DFT results

HgB2TiO6 [R-3, no. 148], +1.5% equibiaxial strain in (0001) by DFT (PBE) → computed energy band gap 1.99 eV
SnSi2O6 [C2], at 9 GPa by WC (remark: doubtful: it relaxed to a cell whose proportions differ from the given one's by over 8%) → computed energy band gap 2.78 eV
HfSi2O6 [C222, no. 21] by hybrid DFT (HSE06) → computed energy band gap 6.66 eV
ordered Sn0.125Ge0.75Si0.125 [R3m, no. 160], +1% equibiaxial strain in (11-20) by DFT (r2SCAN) → computed energy band gap 0.00 eV